First-principles data

Within non-SCC DFTB (tight binding), alpha-quartz SiO2 (space group P3221) is found to have a total-energy difference E − E_P41212 of -1.77 meV/atom. trigonal GeSe₂ (space group #164) was studied in DFT (LDA) (remark: doubtful: it includes the strain energy of another functional's geometry), where its total-energy difference E − E_P41212 equals 3.56 meV/atom.